DFT results

crystal  space group  method  elastic Debye temperature [K]
strontium indium sulfide  I422, tetragonal  DFT (PBEsol)  245.4
ordered InP0.2As0.6Sb0.2  Imm2, orthorhombic  r2SCAN meta-GGA  244.1